Simulation summary

- the reaction MoO2(acac)2* → MoO(acac)2* + O* on Mo(110) precovered with 1.1 acac per nm², 1.75 nm² cell, acac: acetylacetonate: harmonic transition-state theory on optB88-vdW//rev-vdW-DF2 (remark: the same calculation in rev-vdW-DF2 missed its lab check on clean surfaces' barriers; the program warned about an electronic state; the saddle has no imaginary mode on a rigid slab; the search may have missed a lower arrangement of the layer; may be too fast, as any rise to the separated fragments isn't counted) log10 of the forward rate constant in s⁻¹ (200 °C) 8.7, log10 of the forward rate constant in s⁻¹ (300 °C) 9.4, log10 of the forward rate constant in s⁻¹ (400 °C) 9.9
- aminated monoclinic HfO2(001), with 3.8 bridging NH2 and 3.8 bridging OH per nm², C atom (in C8H25N4Sn; bonded to 3 H and N; 1.8 Å above the adsorbate-free surface's top heavy atom; one of 2 alike) of reacted Sn(NMe2)4 (turned into C8H25N4Sn (with H from the slab, on Hf and N)), coverage 0.95 per nm²: r²SCAN on r²SCAN+rVV10 geometries (remark: the surface is metastable, as it has a lower form; other products may be lower) Bader charge of C (ground state) 0.32 e, Bader charge of C (with the core hole, counting its charge) -0.83 e, adsorbate's gain of Bader electrons with the core hole (which overstates the charge transfer) 0.13, range of the initial-state C 1s shifts over the like atoms (highest less lowest) 0.05 eV
- a-In–Ga–Zn–O with cation ratio In:Ga:Zn = 1:1:4, Zn atom (neighbours O at 1.93, 1.95, 1.96 and 2.04 Å; nearest metal Zn at 2.82 Å; 4.26 Å from the defect) at an O vacancy (charge +1; the missing O was bonded to 4 Zn; nearest metals Zn at 1.8 Å, Zn at 2.1 Å, Zn at 3.1 Å, Zn at 3.2 Å and In at 3.4 Å): HSE06 on r²SCAN geometries (remark: not checked against measurements; a learned potential made the glass; it may ionize in a larger cell; the isotropic part lacks core polarization; this form is never the stable one in HSE06) isotropic ⁶⁷Zn hyperfine coupling 7.6 MHz, principal ⁶⁷Zn hyperfine value (smallest in size) 7.2 MHz, principal ⁶⁷Zn hyperfine value (middle in size) 7.5 MHz, principal ⁶⁷Zn hyperfine value (largest in size) 8.2 MHz
- pristine W(110) surface, reaction NMe2* → NMe* + CH3* (ligand's decomposition on a metal; following HNMe2 → NMe2* + H), 1.13 nm² cell: RPBE//r²SCAN+rVV10 (remark: not checked against measurements) activation barrier 1.35 eV, reverse barrier 2.61 eV
- GaF<sub>3</sub> in amorphous form, ligand transfer F* + SiCl4 → Cl* + SiFCl3, which hands Cl to a top Ga atom (originally bonded to 5 F), 1.39 nm² cell: transition-state theory on ωB97M-V//r²SCAN+rVV10 (remark: r2SCAN+rVV10 missed its lab check on barriers; one site of one small amorphous model) log10 of the rate of crossing the barrier in s⁻¹ (from the gas at 1 Torr, per free site, 150 °C) 1.0, log10 of the rate of crossing the barrier in s⁻¹ (from the gas at 1 Torr, per free site, 250 °C) 0.9, log10 of the rate of crossing the barrier in s⁻¹ (from the gas at 1 Torr, per free site, 350 °C) 0.9, log10 of the rate constant of crossing the barrier in s⁻¹ (from the adsorbed state, 150 °C) 6.3, log10 of the rate constant of crossing the barrier in s⁻¹ (from the adsorbed state, 250 °C) 7.3, log10 of the rate constant of crossing the barrier in s⁻¹ (from the adsorbed state, 350 °C) 7.9
- amorphous InGaZnO4 with 6.9 OH per nm², O atom (in Cl2HOSi; bonded to H and Si; donating an H bond to O) of the adsorbed product of the step O-SiCl3* + H2O → O-SiCl2(OH)* + HCl (earlier: SiCl4 binds at O-H and loses Cl as HCl), coverage 0.86 per nm²: r²SCAN ΔSCF on r²SCAN+rVV10 geometries (remark: its lab check passed, but had no case like this; one small patch, and a learned potential made the glass; the surface is metastable, as it has a lower form; the product may have lower forms) core-level O 1s binding energy (from the vacuum level of the adsorbate-free surface, calibrated to one measured line) 536.84 eV, core-level O 1s binding-energy shift (relative to the substrate's own line) 2.30 eV, initial-state part of the O 1s shift (relative to the substrate's own line) 0.35 eV, final-state (screening) part of the O 1s shift (relative to the substrate's own line) 1.95 eV
- unpassivated monoclinic WO<sub>3</sub>(001) surface, reaction H2 → H* + H* (dissociative adsorption), 1.08 nm² cell: rev-vdW-DF2//r²SCAN+rVV10 (remark: not checked against measurements) adsorption energy before reaction (negative if bound) -0.13 eV, reaction energy (from the separated reactants to the product) 0.89 eV
- cubic Co (cobalt) in Fm-3m, Br interstitial defect, ferromagnetic, most stable site, Br next to 6 Co, host Co displaced off the lattice sites, Br taken from HBr with release of H2: RPBE (remark: not checked against measurements; the small cell strains the interstitial, raising its energy) solution energy (without zero-point energy) 6.59 eV, solution energy (with zero-point energy) 6.61 eV
- bare Cu(111) surface, C atom (bonded to 3 H and C; one of 2 alike) of intact adsorbed 3-hexyne, coverage 0.67 per nm²: r²SCAN ΔSCF on r²SCAN+rVV10 geometries (remark: its lab check passed, but had no case like this) core-level C 1s binding energy (from the Fermi level, calibrated to one measured line) 284.52 eV
- sinoite (disilicon dinitride oxide), P-F pair (P<sub>Si</sub>–F<sub>O</sub>), charge -1, spin 1/2, about C1 symmetry, nucleus: Si with 1 O at 1.63 Å and 3 N at 1.71 to 1.75 Å, 3.09 Å from the atom with the most spin: DFT-HSE06 (remark: this charge is never the stable one; the isotropic part lacks core polarization) isotropic ²⁹Si hyperfine coupling a -86.4 MHz, axial ²⁹Si hyperfine coupling b (A∥ = a + 2b) -3.79 MHz
- HfB2 in P6/mmm, dissolved Rh, rich limits set by the pure elements or spontaneous vacancies, ignoring other compounds: RPBE on r²SCAN geometries (remark: the same calculation in r2SCAN missed its lab check; may not be converged with the cell's size; this route is in doubt) equilibrium activation energy of diffusion by Hf vacancies, from its most stable site (Hf-rich) 10.38 eV, equilibrium activation energy of diffusion by Hf vacancies, from its most stable site (B-rich) 5.70 eV
- beta-silicon nitride in P6<sub>3</sub>/m, Ti-B pair (Ti<sub>Si</sub>–B<sub>Si</sub>), charge 0, spin 1/2, about Cs symmetry, nucleus: Ti with 4 N at 1.86 to 1.96 Å, part of the defect, 1.96 Å from the atom with the most spin: DFT-HSE06 (remark: transition-metal guests' couplings missed their lab check) principal ⁴⁷Ti hyperfine value (smallest in size) 3.83 MHz, principal ⁴⁷Ti hyperfine value (middle in size) 6.99 MHz, principal ⁴⁷Ti hyperfine value (largest in size) 7.44 MHz, core-polarization part of the isotropic ⁴⁷Ti hyperfine coupling -1.04 MHz
- amorphous Ga-Zn oxide (Ga:Zn = 1:5), Zn atom (bonded to 4 O; 3.67 Å from the defect) at an O vacancy holding two H (charge 0; as two H on metals; the missing O was bonded to 4 Zn; nearest metals Zn at 2.0 Å, Zn at 2.1 Å, Zn at 2.4 Å, Zn at 2.8 Å and Zn at 2.9 Å): LAK on r²SCAN geometries (remark: such values missed their lab check; a learned potential made the glass; includes a lasting rearrangement of the glass) quadrupole coupling C_Q of ⁶⁷Zn 20.6 MHz
- CH<sub>3</sub>C(CH<sub>3</sub>)C(CH<sub>3</sub>)CH<sub>3</sub>* → CH<sub>3</sub>C(CH<sub>2</sub>)C(CH<sub>3</sub>)CH<sub>3</sub>* + H* on Al/Ru-terminated RuAl(110): rev-vdW-DF2 (remark: not checked against measurements) reaction energy (each species adsorbed separately) -0.57 eV
- m-zirconia, Ga-Cl pair (Ga<sub>Zr</sub>–Cl<sub>O</sub>), charge -1, spin 1/2, on the O site with 3 Zr at a mean 2.09 Å, about C1 symmetry, nucleus: Zr with 6 O at 2.12 to 2.29 Å and 1 Cl at 2.51 Å, with the most spin: PBEsol on HSE06 geometries (remark: this charge is never the stable one) net spin on the atom (in its Voronoi cell) 0.270 electrons
- gas-phase dissociative ionization e⁻ + AsH(NEtMe)2 → AsH(NEtMe)⁺ + NEtMe + 2 e⁻: B2GP-PLYP-D3(BJ)//ωB97X-D3(BJ) (remark: not checked against measurements) thermochemical threshold energy at 0 K 8.85 eV
- bare Cu2O(111), surface Cu atom (bonded to O, and to Cl of the adsorbate; 0.5 Å below the adsorbate-free surface's top heavy atom) beside reacted AlMe2Cl (split into CH3AlCl (on Cu and O) and CH3O (with O from the slab, with no bond to the surface)), coverage 0.81 per nm²: HSE06 ΔSCF on r²SCAN+rVV10 geometries (remark: its lab check passed, but had no case like this; another termination may be more stable; the surface is metastable, as it has a lower form; other products may be lower; less sure for a transition metal in a compound) core-level Cu 2p3/2 binding-energy shift (relative to the substrate's own line) 0.60 eV
- the gas-phase oxidative addition Ni(CO)3 + H2S → NiH(SH)(CO)3: ωB97X-D3(BJ) (remark: a species has a lower, rearranged form) Hirshfeld charge on the Ni in the product -0.02 e
- Ir(cyclo[CH2CHCHCHCHCH])(MeCp) adsorbed on Ir(100): rev-vdW-DF2 (remark: a bond is so stretched that an adsorbate may be little more than its pieces; an adsorbate's ring lies on the surface, and has nearly left its metal) net Bader charge on the adsorbate -0.35 e, work function change on adsorption (one adsorbate per 1.86 nm²) -1.16 eV, highest harmonic wavenumber of the adsorbate 3079 cm-1
- germanium-I, Cr substitutional, at the measured lattice, charge -1, spin 3/2, about C3v symmetry, nucleus: Ge with 4 Ge at 2.45 to 2.46 Å, 6.17 Å from the atom with the most spin, mean of 6 alike: r²SCAN on HSE06 geometries (remark: may be spin-contaminated; sensitive to the k-mesh) net spin on the atom (in its Voronoi cell) -0.015 electrons
- Mo(110)/w-Al<sub>0.67</sub>Sc<sub>0.33</sub>N(0001)/Mo(110) capacitor in short circuit, 8 cation planes thick, ordered alloy with zigzag chains of the rarer cation, bcc Mo strained to fit the film, single domain, with Si in place of all the outermost cations at its top interface, polarized away from the top interface: RPBE on r²SCAN+rVV10 geometries (remark: not checked against measurements; an interface reacted) out-of-plane electric field in the film (negative if it opposes the polarization) 2.9 MV/cm
- cubic gallium arsenide, H-O pair (H<sub>i</sub>–O<sub>As</sub>), net spin 1 μB at charge +1 and 0 μB at charge 0, in a metastable form at charge 0: HISS (remark: one charge is never the lowest (negative U); it has rearranged away from the named sites) mass-weighted displacement ΔQ between the charge states (+1/0) 9.76 amu^½ Å, largest displacement of an atom between the charge states (+1/0) 0.79 Å
- ZrO<sub>2</sub>:Mg (Pca2₁, 6.25% cation-site substitution, 3.12% of O sites vacant for charge balance), (001) film at 0% biaxial strain, one quasi-random Zr30Mg2O62 cell, uniform polarization reversal with the polar and spacer layers swapping roles: HSE06 on r²SCAN+rVV10 geometries (remark: not checked against measurements; the polar phase is strongly distorted) switching barrier 28.9 meV per formula unit
- wurtzite GaN with Be on 25% of the cation sites and Ge on 25% of the cation sites, stress-free, one quasi-random Ga24Be12Ge12N48 cell: DFT-r2SCAN (remark: not checked against measurements) lattice constant a 3.085 Å, lattice constant c 5.026 Å
- interstitial H near the interface of Al2O3 on In0.5Ga0.5As(110), 0.1 Å into the amorphous Al2O3 from interface 2, the lower (110) face of In0.5Ga0.5As against Al2O3, bonded to 1 As at charge +1, bonded to 1 As at charge -1: DFT-HSE06 (remark: one site in one model; one charge is only metastable; not converged with the cell's size; this method missed its lab check) transition level above valence band of In0.5Ga0.5As (0/-1) -0.62 eV, transition level below conduction band of In0.5Ga0.5As (0/-1) 1.14 eV, transition level above valence band of amorphous Al2O3 (0/-1) 2.66 eV, transition level below conduction band of amorphous Al2O3 (0/-1) 2.78 eV
- Ga-Zn-O in the amorphous phase (Ga:Zn at. ratio 2:1), O atom (neighbours Ga at 1.87 Å (which has 4 O), Ga at 1.91 Å (4 O), Zn at 2.02 Å (4 O)), defect-free, quenched sample 8, 1 eV broadening, energy scale calibrated to ZnO's measured peak: r²SCAN with a full core hole (remark: such values missed their lab check; a learned potential made the glass) onset of the O K-edge absorption (where the cross-section reaches 0.25 Mb) 532.35 eV, centroid of the O K-edge absorption (over 528 to 548 eV) 538.50 eV, peak energy of the O K-edge absorption (1st of 2 peaks) 534.0 eV, peak energy of the O K-edge absorption (2nd of 2 peaks) 541.5 eV
- orthorhombic RhSi (rhodium silicide) in Pnma, In-for-Si substitution: PBEsol on r²SCAN geometries (remark: not checked against measurements) solution energy (against bulk In and bulk Si) 2.05 eV
- W diffusion along the coincidence interface of Mo(001) with TiN(001), matched at 8:9 surface cells, rotated by 45°, TiN strained by -0.7% and -0.7%: DFT-r2SCAN (remark: this method missed its lab check; an idealized interface) energy of the substitutional W above the most stable state of W there 0.00 eV, energy of the pair of substitutional W and a vacancy on Mo sites above the most stable state of W there 0.44 eV, energy of the W interstitial or interstitialcy above the most stable state of W there 1.85 eV
- rutile titanium dioxide, Mo-for-Ti substitution, charge 0, spin 1, about C2h symmetry, nucleus: Ti with 6 O at 1.89 to 2.00 Å, 2.97 Å from the atom with the most spin, mean of 2 alike: PBEsol on HSE06 geometries (remark: hardly checked against measurements for such a metal) isotropic ⁴⁷Ti hyperfine coupling a -2.65 MHz, axial ⁴⁷Ti hyperfine coupling b (A∥ = a + 2b) 0.13 MHz
- hexagonal SiC (silicon carbide) in P6<sub>3</sub>mc, lattice C atom given an initial recoil energy, 4H polytype, on one of the polytype's inequivalent sites, bonded to 4 Si, 192-atom cell at 0 K, kicked about 3° off the line of one of its bonds, away from that neighbour, 68° from pointing at a bonded neighbour, 112° from the c axis, on a line that passes 1.6 Å from the Si atom 3.2 Å ahead: r²SCAN molecular dynamics (remark: not checked against measurements; from the kinematics of one head-on collision with a free atom) minimum H ion energy to give the threshold recoil (for any lasting damage) 75.6 eV, minimum He ion energy to give the threshold recoil (for any lasting damage) 28.8 eV, minimum B ion energy to give the threshold recoil (for any lasting damage) 21.7 eV, minimum F ion energy to give the threshold recoil (for any lasting damage) 22.8 eV, minimum Ar ion energy to give the threshold recoil (for any lasting damage) 30.4 eV, minimum As ion energy to give the threshold recoil (for any lasting damage) 45.3 eV
- inward hopping of N at the Si termination of IrSi(011), axes b < a < c, the most weakly bound atom of an adsorbed layer of 5.1 N atoms/nm² (4 per cell), with the others left on the surface, from its most stable site up to 2.15 Å deep to that 2.15 to 4.3 Å deep: RPBE on rescaled rev-vdW-DF2 geometries (remark: not checked against measurements; the layer reconstructs the surface, and other reconstructions may be lower; a whole plane shifted sideways, so it may depend on the slab's size; metastable, as a structure with another adatom moved lies lower) overall barrier (without zero-point energy) 1.60 eV
- bixbyite indium oxide, F-vacancy pair (F<sub>i</sub>–Va<sub>In</sub>), on the In site with 6 O neighbours at a mean 2.19 Å, net spin 1 μB at charge -1 and 0 μB at charge -2: DD-r²SCAN (remark: one charge is never the lowest (negative U); the same atoms are lower as another defect; a lower electronic state was found; it has rearranged away from the named sites; such values missed their lab check) relaxation energy (charge -2, from the geometry of charge -1) 3.12 eV